DFT results

crystal & symmetry & system & functional & remark & result \\
\hline
monoclinic ZrO₂ & P2₁/c & vacancy-Sc pair (VO–ScZr), charge 0, spin 1/2, on the O site with 3 Zr at a mean 2.09 Å, about C1 symmetry, nucleus: Zr with 6 O at 2.04 to 2.26 Å, with the most spin & HSE06 & hardly checked against measurements for such a metal; the orbital term is left out, and may be large; the isotropic part lacks core polarization & b(⁹¹Zr) (axial hf coupling, A∥ = a + 2b) -14.9 MHz \\
SiO₂(101) (α-cristobalite) with 4.9 F nm⁻² & - & ligand transfer F* + GaCl3 → Cl* + GaFCl2, which hands Cl to a top Si atom (originally bonded to 3 O and 1 F), 1.63 nm² cell & ωB97M-V//r2SCAN+rVV10 & r2SCAN+rVV10 missed its lab check on barriers; a higher saddle may lie on the way & activation energy Ea, referenced to the adsorbed state 1.27 eV; apparent activation barrier relative to the separated reactants 0.74 eV; transition-state energy relative to the adsorbed products 0.51 eV; overall energy barrier, desorption included (largest energy rise from any state to any later state) 1.39 eV \\